DFT results

When an O atom (neighbours Ga at 1.90 Å (which has 4 O), Ga at 1.95 Å (4 O), Zn at 2.11 Å (4 O), In at 2.27 Å (6 O)) in a-InGaZnO4 at a low density of 5.24 g/cm³ (pristine structure from quench run 6, 1 eV line broadening, absolute energy scale set by the measured peak of ZnO) is calculated with r2SCAN with a full core hole (remark: not checked against measurements; a learned potential made the glass), the σ_peak (O K-edge absorption, 1st of 2 peaks) is 1.16 Mb and the X-ray absorption cross-section σ at the 2nd of 2 O K-edge peaks is 1.42 Mb.